First-principles data

In experiments on GaS (P63/mmc), the formation enthalpy is -1.0841 eV/atom (298 K). When beta-GaS (space group P63/mmc) is calculated with PBE+D3(BJ), the heat of formation is -0.73 eV/atom.
When FeB-type SiTi (space group #62) is calculated with MS2, the average DOS within approximately ±0.2 eV of the Fermi level is 0.253 states/eV per atom.
We ran MACE-MPA-0 (machine-learned potential) on ordered GaAl0.5In0.5O3 (space group #146) and found that its atomic volume is 10.4 Å³/atom.
When O4SnTi (space group #31) is calculated with MACE-MPA-0 (machine-learned potential), the atomic volume is 11.6 Å³/atom.
When TaNbW2O8 (space group Cmm2) is calculated with TPSS, the average DOS within approximately ±0.4 eV of the Fermi level is 0.376 states/eV per atom.
We ran PET-OMat-S (machine-learned potential) on CoMnO6Sn2 (space group #146) (remark: not the ground state) and found that its Hill-averaged shear modulus G_H is 71.32 GPa, its VRH Young's modulus is 185.9 GPa, its Γ-point frequency of the computational cell's topmost phonon branch is 627.3 cm-1, its mixing energy relative to MnSnO3 and CoSnO3 in the R3c structure is 2.763 meV per atom, its Hill-averaged Poisson ratio is 0.303 and its longitudinal wave velocity of the polycrystalline aggregate is 6.387 km/s.
When Hf2O8TiW (space group #21) is calculated with MACE-MPA-0 (machine-learned potential), the bulk modulus B_0 is 155 GPa.
We ran DFT (PBE) on Be replacing B (3-fold site) in AsB3N2 (space group #8) (1 of 18 replaced) and found that its lattice parameter a is 4.745 Å, its lattice parameter b is 8.279 Å, its lattice constant c is 3.461 Å, its mean distance between the dopant and its 2 nearest neighbours is 1.619 Å and its change in average atomic volume is 0.136 %.